Computed values

According to r2SCAN, an Al-for-Pt substitution in Cu1 Pt1 Zr4 (P4/mmm) (1-in-4 replacement) has an a-axis lattice constant of 3.237 angstrom, a c of 11.37 angstrom, a mean dopant-site bond length (CN = 8) of 2.945 angstrom and a relative variation of the volume per atom of 0.673 %. According to optB88-vdW, a (11-20)-oriented Al1 Ru4 Ta3 surface (R-3m) (10.9 Å thick layer) has a DOS within ~0.2 eV of EF of 0.558 states/eV per atom.